Crystal	Space group	Theory	net magnetic moment μ [μB/atom]
pyrite-type cobalt ditelluride	-	r²SCAN	0.32
MoRuGa6 intermetallic	#65	r²SCAN	0.00
TaO(PO4)	Ama2	r²SCAN	0.00
aluminum monosulfide (AlS)	#194	r2SCAN+rVV10	0.00
LaAgPb intermetallic	#216	r²SCAN	0.00
zirconium tantalum carbide (ZrTa2C2)	#166	GGA-PBEsol	0.00
lithium cobalt aluminum oxide (Li2CoAlO4)	#166	r2SCAN+U	0.00
orthorhombic calcium metagermanate perovskite	-	r²SCAN	0.00
C2CdHgO6	#3	r²SCAN	0.00
antifluorite magnesium plumbide	-	r²SCAN	0.00
La2Mg	P-3m1	r²SCAN	0.00
PdAs6P	Pm-3m	LDA	0.00
La3Th intermetallic	#221	r2SCAN+rVV10	0.00
PtCu2Be3 intermetallic	#160	r²SCAN	0.00
FeNiSn	P63/mmc	r²SCAN	0.00
GeSr2Te	#63	r²SCAN	0.00
potassium barium indium bromide (KBaInBr4)	#24	r2SCAN+rVV10	0.00
Ca2CoMnO6	R-3	r2SCANh	0.00
tungsten molybdenum sulfide (W2MoS6)	#8	r2SCAN+D4	0.00
yttrium oxide (Y2O3)	#60	r²SCAN	0.00
BiBr3	Immm	r2SCAN+D4	0.00
ditantalum nitride (Ta2N)	#164	r²SCAN	0.00
AsORh	#198	r2SCAN+rVV10	0.00
HfSiAs	P4/nmm	r²SCAN	0.00
plutonium hexaboride (PuB6)	#221	r²SCAN	0.00
calcium molybdenum oxide (Ca3MoO6)	#14	HSE	0.00
double perovskite Cs2F6InNa	-	r²SCAN	0.00
calcium yttrium carbide (CaY2C6)	#12	GGA-PBEsol	0.00
AsBrTh	#62	r²SCAN	0.00
zirconium indium nitride (Zr3InN)	#63	GGA-PBEsol	0.00
As2BRu3Sc3	#189	r²SCAN	0.00
BBaHO3	#14	r²SCAN	0.00